First-principles data

DFT-r2SCAN predicts that Ta at the Σ17 (410)[001] symmetric tilt grain boundary in fcc Cu (substituting for Cu 1.9 Å from the boundary plane, one solute atom per 0.79 nm²) (remark: this method missed its lab check) has a segregation energy from substitutional solution in bulk copper (negative when the solute is bound) of -0.23 eV.